Computed values

According to SCAN, HfTi2NbSi8 [#6] (remark: doubtful: it includes the strain energy of another functional's geometry) has a ΔHf of -0.48 eV per atom.
At the WC level, Al3AsSe3 [#160] (remark: doubtful: it includes the strain energy of another functional's geometry) shows a ΔHf of -0.07 eV per atom.
At the DFT (LDA) level, Cd3ZnO4 [P-6m2] shows a ΔHf of -1.34 eV per atom.
According to DFT-PBE, Ti2NbVO8 [#35] has a ΔHf of -2.76 eV per atom.
According to DFT-r2SCAN, ZrSi2GeO8 [#2] has a ΔHf of -2.74 eV per atom.
As measured, TaCl5 (C2/m) has a formation enthalpy of -205.05 kcal/mol (298 K, chlorination calorimetry). According to optB88-vdW, TaCl5 [#14] has a ΔHf of -1.60 eV per atom.
According to DFT-PBE, ZrTi2MoSi8 [C222] has a ΔHf of -0.52 eV per atom.
At the WC level, AsVO4 [Cmcm] (remark: doubtful: it includes the strain energy of another functional's geometry) shows a ΔHf of -1.58 eV per atom.
At the DFT-PBE level, PrCr9Cd2 [#166] shows a ΔHf of 0.48 eV per atom.
According to r2SCAN+D3(BJ)-ATM+SOC, WMo3S8 [#25] (remark: doubtful: it includes the strain energy of another functional's geometry) has a ΔHf of -1.03 eV per atom.
According to DFT-PBEsol, Pb3HfZr2O9 [Cmmm] has a ΔHf of -2.56 eV per atom.
According to SevenNet-l3i5 (machine-learned potential), Pt3NiSi4 [#26] has a ΔHf of -0.64 eV per atom.